## a-HfO₂, initial OH density 6.7 nm⁻², OH → Cl exchange 6.7 nm⁻², reaction OH(surface) + HCl(g) → Cl(surface) + H2O(g), surface area of 1.20 nm² per cell
HSE06//r2SCAN+rVV10 results
remark: not checked against measurements; a rebuilt layer, which a real surface needn't reach; one patch of a glass that a learned potential made
average reaction energy from zero to this coverage: -0.08 eV
avg. reaction energy, initial coverage 5.0 nm⁻², final coverage as stated: 0.44 eV

## methylated amorphous SiO₂ with 2.8 × 10¹⁴ Si-CH₃/cm² and 1.4 × 10¹⁴ OH/cm² (SiOCH model), reaction O-[C3H9Si]* + SiH2(NEt2)2 → O-SiH2(NEt2)* + [C3H9Si]NEt2 (SiH2(NEt2)2 = bis(diethylamino)silane) at a full inhibitor layer of (dimethylamino)trimethylsilane (bound by SiMe3(NMe2) + H* → SiC3H9* + C2H7N; 0.7 per nm²), A = 1.45 nm² per cell
HSE06-D3(BJ)//r2SCAN+rVV10 results
remark: not checked against measurements; one patch of a glass that a learned potential made; the slab may have a lower form
adsorbed-product state energy with respect to the isolated reactants: -0.61 eV
reaction energy from the separated reactants to the separated products: 0.10 eV

## gaseous CH3CO, name: acetyl radical
ωB97M-V//ωB97X-D3(BJ) results
C 2p weight in the hole orbital created by vertical ionization: 46 %
O 2p weight in the hole orbital created by vertical ionization: 30 %
C 2s weight in the hole orbital created by vertical ionization: 14 %
H 1s weight in the hole orbital created by vertical ionization: 5 %
fraction of the vertically ionized orbital outside the occupied free-atom shells: 5 %
√⟨r²⟩ of the orbital emptied upon vertical ionization: 1.4 Å

## hydroxylated monoclinic ZrO2(-111), with 2.3 terminal OH, 2.3 bridging OH and 2.3 H2O per nm², reaction O-H* + Hf(NEtMe)4 → O-Hf(NEtMe)3* + HNEtMe (first ligand exchange), 1.33 nm² cell
RPBE//r2SCAN+rVV10 results
remark: r2SCAN+rVV10 missed its lab check on barriers; a higher saddle may lie on the way; the saddle covers only a later part of the step
activation energy from the start of the reaction path: 0.11 eV
transition-state energy relative to the separated reactants: 1.03 eV
reverse barrier from the adsorbed products: 0.21 eV
energetic span of the reaction path, desorption included (largest rise from any state to a later one): 1.10 eV

## the bcc Mo(110) / 4 atomic planes of hcp Ru(0001) / bcc Mo(110) junction, listed from the bottom up, matched at 14:15:14 surface cells, strained by up to 1.8%, each crystal's close-packed rows turned from the last one's by 11° then 11°
PBEsol + Landauer transport results
remark: the same calculation in r2SCAN missed its lab check on sharp joins of pure metals; an idealized interface
specific resistance: 1.31 fΩ m²
⟨R⟩, average electron reflection probability: 61.4 %
area-normalized Landauer conductance: 0.4683 ×10¹⁵ S/m²

## electron-attachment-induced fragmentation of vapor-phase WCl₂Br₂ into WClBr₂⁻ and neutral Cl
PBE0-D3(BJ)//ωB97X-D3(BJ) results
remark: not checked against measurements
thermodynamic threshold energy at 0 K: 1.93 eV

## Li₂MgTl in #225, r2SCAN lattice parameters and atomic positions
DFT (r2SCAN) results
v_F (Fermi-surface average): 10.8 ×10⁵ m/s

## an intermediate of the gas-phase silylation Ru(EtCp)2 + SiH4 → Ru(EtCp)(SiH3) + EtCpH, singlet, whose only reacting bonds are the old Ru-C and the new Ru-Si; EtCpH: 1-ethylcyclopentadiene
ωB97X-D3(BJ) results
distance between the Ru and C atoms whose bond is broken in the reaction: 2.16 Å
Mayer bond order of the Ru–C bond broken in the reaction: 2.08
distance between the H and Si atoms whose bond is broken in the reaction: 2.16 Å
Mayer bond order of the H–Si bond broken in the reaction: 0.17
d(Ru–Si) for the bond formed by the reaction: 2.34 Å
MBO of the Ru–Si bond that forms in the reaction: 0.88

## aqueous conversion of [PbCl2(H2O)] (trigonal pyramidal, singlet) to [PbCl2] (bent, singlet), balancing H2O in the liquid state
r2SCAN-D4/SMD//B3LYP-D4 with no outer waters results
remark: not checked against measurements
standard free energy change ΔG° at 25 °C: 14.5 kJ/mol

## gaseous CH2=C=O, name: ketene
B2GP-PLYP-D3(BJ)//ωB97X-D3(BJ) results
remark: the ion is at best metastable
electron affinity (adiabatic): -0.34 eV

## O interstitial in amorphous In-Ga-Zn-O (In:Ga:Zn = 2:1:3), at a site where it rests at charge 0 as a peroxide ion, with O bonded to Zn at 2.01 Å, Zn at 2.01 Å, Zn at 2.05 Å, and O bonded to Zn at 1.92 Å, In at 2.20 Å, Fermi level at the conduction band minimum, against ½O2
DFT (r2SCAN) results
remark: a learned potential made the glass; not checked against measurements, and a related check on crystals missed; one site in one model
E_f (q = 0): 0.59 eV
E_f (q = -2): -0.85 eV

## bare amorphous InGaZnO4, O atom (in C2H3O2; bonded to C, and to In of the surface) of reacted acetic acid (split into C2H3O2 (on In and Zn) and H (on O)), coverage 0.86 per nm²
HSE06 ΔSCF on r2SCAN+rVV10 geometries results
remark: its lab check passed, but had no case like this; one small patch, and a learned potential made the glass; other products may be lower
O 1s XPS peak position on a binding-energy scale zeroed at the adsorbate-free surface's vacuum level and calibrated with one measured line: 538.02 eV
binding energy offset of the oxygen 1s photoemission peak from the substrate's own peak: 1.98 eV

## amorphous indium zinc oxide with an atomic In:Zn ratio of 2:1, In atom (bonded to 6 O; to 5 O without the defect; 2.10 Å from the defect) at an O vacancy (charge +2; the missing O was bonded to 3 In and 1 Zn; nearest metals Zn at 1.9 Å, In at 2.1 Å, In at 2.4 Å, In at 2.9 Å and In at 3.3 Å)
HSE06 on r2SCAN geometries results
remark: such values missed their lab check, which had only other elements; a learned potential made the glass; includes a lasting rearrangement of the glass
QCC C_Q for In-115: -61 MHz

## Cu_i in amorphous GeO₂, defect charge 0, energetically preferred site of each cell, arithmetic mean over cells
HSE06 on r2SCAN geometries results
remark: not checked against measurements; a learned potential made the glass
incorporation energy relative to an isolated Cu atom: -1.74 eV

## gas-phase silylation Ir(EtCp)(chd) + SiH4 → Ir(SiH3)(chd) + EtCpH, EtCpH: 1-ethylcyclopentadiene, chd: 1,3-cyclohexadiene
ωB97M-V//ωB97X-D3(BJ) results
remark: not checked against measurements; the saddle lies below the separated products; part of the path wasn't followed, so the barrier may be higher
activation enthalpy ΔH‡ at 298 K for the singlet pathway from isolated reactants: 103.4 kJ/mol

## fluorine-passivated Si(100)-2×1 surface with one fluorine atom on each dimer atom, etch step (*Si)SnF3 + HF(g) → *SiH + SnF4(g) (HF breaking the last Sn-Si back bond; once the site has reacted with 2 F2; Sn in place of the reacting Si atom), simulation cell of 1.18 nm²
r2SCAN+rVV10 results
remark: its k-points omit Γ, so the gap may be too wide
energy of the highest occupied state of the initial slab, referenced to vacuum: -7.17 eV
position of the slab's lowest empty level prior to reaction, with the vacuum level set to zero: -5.54 eV

## Sb/1H-WSe₂ monolayer with one upper-face Se monovacancy (one Sb atom, no substrate), at its adsorption site for approach from above
r2SCAN+rVV10 results
remark: this method missed its lab check
out-of-plane position relative to the sheet centre plane: 2.01 Å

## h-BN, fluorine incorporated on the nitrogen sublattice (F(N))
r2SCAN+rVV10 with HSE06 band edges results
remark: an unsure finite-size correction; the host's gap may be too narrow
(2+/0) transition level above the valence band: 1.65 eV
(2+/0) transition level below the conduction band: 3.86 eV

## reaction Ru(C2H5)(Cp)* → Ru(Cp)* + C2H5* on Ru(0001)
rev-vdW-DF2 results
remark: this method missed its lab check; no saddle, as the path falls straight to the products
energy barrier of the proposed pathway from the adsorbed reactant: 0.21 eV

## β-Si₃N₄ in #176, magnesium–vacancy complex (Mg(Si)–V(N)), charge -2, spin 1/2, on the N site with 3 Si at a mean 1.73 Å, about Cs symmetry, nucleus: Mg with 3 N at 1.99 to 2.00 Å, part of the defect, 2.72 Å from the atom with the most spin
DD-PBE0 on HSE06 geometries results
remark: the isotropic part lacks core polarization
A_iso(²⁵Mg): 1.70 MHz
axial component b of the ²⁵Mg hyperfine tensor (A_∥ = A_iso + 2b): -1.09 MHz

## single W adatom at a densely packed step edge of Ag(100)
transition-state theory on r2SCAN+rVV10 results
remark: this method missed its lab check on barriers; the adatom is metastable, as it's lower once it enters or rearranges the surface; the prefactor is assumed, and may be tenfold off
Γ_ex per path for step descent at 25 °C: 4.1e+06 s⁻¹
Γ_ex per path for step descent at 100 °C: 5.8e+07 s⁻¹
Γ_ex per path for step descent at 250 °C: 1.2e+09 s⁻¹
Γ_ex per path for step descent at 400 °C: 6.3e+09 s⁻¹

## MoCl₅ on the bare iridium (111) surface, not dissociated, surface concentration 0.98E14 cm-2
r2SCAN+rVV10 results
net Bader charge of the adsorbate: -0.53 e
ΔΦ: 0.30 eV
adsorbate magnetic moment, Hirshfeld spin analysis, magnitude: 1.10 μ_B

## pristine Mo(110), reaction PhPO3H2 → C6H6O3P* + H* (by O-H scission; PhPO3H2 = phenylphosphonic acid), A = 1.12 nm², P = 10 Pa
transition-state theory on optB88-vdW//r2SCAN+rVV10 results
remark: r2SCAN+rVV10 missed its lab check on sticking probabilities
log10 of the net rate per site in s⁻¹ at 150 °C, ignoring competing reactions: 4.3
log10 of the net rate per site in s⁻¹ at 250 °C, ignoring competing reactions: 4.3
log10 of the net rate per site in s⁻¹ at 350 °C, ignoring competing reactions: 4.2
log10 of the net rate per site in s⁻¹ at 450 °C, ignoring competing reactions: 4.2

## bare RuAl(110), C atom (in C10H9Ru; bonded to H, 2 C and Ru; one of 6 alike) of reacted RuCp2 (split into C10H9Ru (on Al and Ru) and H (on Ru)), coverage 1.00 per nm²
PBEsol ΔSCF on r2SCAN+rVV10 geometries results
remark: its lab check passed, but had no case like this; other products may be lower
Fermi-referenced C 1s XPS binding energy calibrated to a single measured peak: 284.74 eV

## gaseous WF3⁻, anion of: tungsten trifluoride
ωB97M-V//ωB97X-D3(BJ) results
ground state multiplicity M: 3

## amorphous 4:2:3 indium-gallium-zinc oxide, O atom (bonded to 2 In and 2 Zn; 3.64 Å from the defect) at interstitial H (charge +1; as a hydroxyl; nearest metals Zn at 2.4 Å, Zn at 2.5 Å, Ga at 2.6 Å, In at 2.7 Å and In at 2.8 Å)
HSE06 on r2SCAN geometries results
remark: such values missed their lab check; a learned potential made the glass
oxygen-17 quadrupolar coupling C_Q: 2.44 MHz

## pristine W(110), reaction Hf(OiPr)4 → C12H27HfO4* + H* (by C-H scission; Hf(OiPr)4 = tetraisopropoxohafnium) at a full inhibitor layer of butanethiol (bound by BuSH → C4H9* + S* + ½ H2; 2.7 per nm²), less one molecule per cell,, A = 1.48 nm², P = 10 Pa
transition-state theory on optB88-vdW//r2SCAN+rVV10 results
remark: not checked against measurements; a higher saddle may lie on the way; an unconfirmed saddle; the inhibitors move aside, over an unknown barrier; with estimated vibrations
Arrhenius activation energy referenced to the adsorbed state at 250 °C: 1.19 eV
log k (base 10, k in s⁻¹) for the surface reaction from the adsorbed state at 250 °C: 0.9
base-10 logarithm of the reactive sticking coefficient, 250 °C: -0.3

## solid Co(C8H8)(C5H5) (C8H8 has SMILES C1=CC=CC=CC=C1), molecular crystal, space group P21/c, 4 formula units per primitive cell
rev-vdW-DF2 results
ρ: 1.585 g/cm3
unique-axis cell parameter: 7.334 Å

## the Ni vacancy on Si-terminated fluorite NiSi2(311), ideal cut, lowest-energy termination
DFT (r2SCAN) results
remark: not checked against measurements; its lowest form is Si vacancy plus Si on Ni's site; which defect holds an off-stoichiometry is unsure; a lower form of the defect may exist; may depend on the cell's size; this ideal face wouldn't be stable in equilibrium
ΔE_f^eff vs. stoichiometric bulk at 300 °C: -0.54 eV

## gas-phase reaction SnH3(iBu) → SnH2 + isobutane
transition-state theory on r2SCAN-D4//PBE0-D3(BJ) results
remark: not checked against measurements
decadic logarithm of k∞ in s⁻¹ at a temperature of 200 °C: -9.1
decadic logarithm of k∞ in s⁻¹ at a temperature of 300 °C: -5.2
decadic logarithm of k∞ in s⁻¹ at a temperature of 400 °C: -2.4

## 4H-SiC, iridium incorporated on the carbon sublattice (Ir(C)), 4H structure, k site of the C sublattice, defect charge +1
DFT (r2SCAN) results
distance of the iridium atom from its nominal lattice position: 0.07 Å

## reaction CH₃NH₂* → CH₃* + NH₂* on Ni-terminated δ-Ni₂Si(100) (axes b < a < c)
harmonic transition-state theory on rev-vdW-DF2 results
remark: this method missed its lab check on barriers
base-10 logarithm of the forward reaction rate constant in s⁻¹ at 200 °C: -6.0
base-10 logarithm of the forward reaction rate constant in s⁻¹ at 300 °C: -2.7
base-10 logarithm of the forward reaction rate constant in s⁻¹ at 400 °C: -0.3
log10 of the reverse rate constant in s⁻¹ at 300 °C, per site at unit coverages: -3.8
log10 of the reactive sticking probability at 300 °C: -7.2